First-principles data

formula  symmetry  system  theory  remark  result
Sr2Rh4BiSb3  C222, #21  cadmium incorporated on the antimony sublattice (5-fold site), 1 in 9  HSE06  -  ΔE_sub 1.34 eV
Ba2Mg6Ge3  P-62m, #189  -  r2SCAN  -  volume 26.2 Å3/atom
LiAlPb2O6  R3, #146  neutral lead vacancy (site 1 of 2), 40-atom cell  LAK  -  cell spin magnetic moment 4 μ_B; maximum local spin moment 0.669 μ_B
Ge2SeTe  Pmc21, #26  sheet, 3 layers  r2SCAN+rVV10  -  mean nearest-neighbour distance 2.627 Å
Ti6PdSb  Pm-3  Ni substituting for Pd, 1 in 4  r2SCAN  -  density of states within about 0.4 eV of the Fermi energy 1.058 states/eV per atom
Ge2BiSbSe5  Cm  neutral Bi-on-Sb antisite, 36-atom cell, from the pure elements  LDA  doubtful: it includes the strain energy of another functional's geometry  ΔEf -0.23 eV
Pt4Pd3(100) surface  Immm, #71  4.1 Å film  BEEF-vdW  doubtful: it includes the strain energy of another functional's geometry  surface formation energy 1.81 J m⁻²
Ba2CN2Br2  C2/m  (010) surface, 4.6 Å film  HSE06  -  IP 5.73 eV
Ti7VMo4Co4  Fd-3m, #227  far pair  PET-OMAD-S (machine-learned potential)  -  energy change ΔE on forming the pair from isolated defects 0.142 eV
Na2AcBiSe4  P2/m, #10  hafnium incorporated on the actinium sublattice, 1 in 4  PBEsol  -  calculated widest gap in the density of states around EF 1.437 eV; calculated gap between the highest occupied and lowest unoccupied levels 0.000 eV
HfZrVN3(010) surface  Imm2, #44  8.9 Å film  HSE06  -  magnetic moment 0.38 μB per atom
Ba2GeAs2  P21/c  In substituting for Ge, 1 in 8  r2SCAN  -  unit cell dimension a 8.845 Å; length of lattice vector b 9.763 Å; lattice parameter c 7.741 Å; mean distance between the dopant and its 3 nearest neighbours 2.575 Å; relative change in volume per atom 0.929 %